optB88-vdW//rev-vdW-DF2 run on reaction Al(CH3CH(CH2)CH3)2(Cp)* → Al(CH3CH(CH2)CH3)2* + (Cp)* on Al-terminated Al3Ti(110) (remark: the same calculation in rev-vdW-DF2 missed its lab check) finished: activation barrier from the adsorbed reactant = 0.21 eV, energy of the transition state relative to the gas-phase reactant = -0.79 eV
rev-vdW-DF2 run on CH3C(C)C(C)CH3* → CH3C(C)C(C)CH2* + H* on Ru(10-11) (remark: this method missed its lab check) finished: activation barrier from the adsorbed reactant = 0.85 eV
r2SCAN+rVV10//rev-vdW-DF2 run on CHOH(ads) → CH(ads) + OH(ads) on IrSi(011) with Si termination, axes b < a < c (remark: the same calculation in rev-vdW-DF2 missed its lab check) finished: activation barrier from the adsorbed reactant = 0.08 eV
RPBE//rev-vdW-DF2 run on cyclo[CH(SiCl2)CHCHCHCH](ads) → C5H5(ads) + SiCl2(ads) over Ni/Si-terminated NiSi (111) (remark: the barrier may be too low, as DFT didn't follow the whole path) finished: activation barrier from the adsorbed reactant = 0.43 eV